{"compound": "MgHgSe2", "space_group": "R3m", "system": "at 300 K", "method": "r²SCAN+rVV10", "lattice thermal conductivity within one 100 nm grain (a) [W/(m K)]": 1.7, "lattice thermal conductivity within one 100 nm grain (b) [W/(m K)]": 1.7, "lattice thermal conductivity within one 100 nm grain (c) [W/(m K)]": 0.54}